DFT results

With r2SCAN meta-GGA, we obtain for tetragonal Ba2VInAl2S8 [P-42m] a bulk modulus of 33 GPa.
Calculations on WMoPAs3 [Cm] with PET-OMat-S (machine-learned potential) yield a bulk modulus of 140 GPa.
Calculations on monoclinic BaCaV2O7 [C2] with PET-OMAD-S (machine-learned potential) yield a bulk modulus of 62 GPa.
With GGA-PBEsol, we obtain for tetragonal Ca4SbAsBr2 [I-4m2] a bulk modulus of 32 GPa.